DFT results

crystal, system, method, remark, "log10 of the forward rate constant in s⁻¹ (200 °C, per site at unit coverages)", "log10 of the forward rate constant in s⁻¹ (300 °C, per site at unit coverages)", "log10 of the forward rate constant in s⁻¹ (400 °C, per site at unit coverages)"
step IrH(CO)4* + O* → IrH(CO)3* + CO2* on Ir(111) with a preadsorbed O coverage of 7.4 nm⁻², periodic surface cell of 1.61 square nanometres, harmonic transition-state theory on r²SCAN+rVV10//rev-vdW-DF2, "the same calculation in rev-vdW-DF2 missed its lab check on clean surfaces' barriers; an adsorbed state may be short-lived; the barrier may be too low, as DFT didn't follow the whole path; DFT didn't follow the whole path; an earlier saddle may be higher; may be too fast, as any rise to the separated fragments isn't counted", 5.8, 7.0, 7.8